WIr3O8 (#71); TPSS (remark: doubtful: it includes the strain energy of another functional's geometry); enthalpy of mixing ΔH_mix from the P42/mnm end members IrO2 and WO2: -19.41 meV atom⁻¹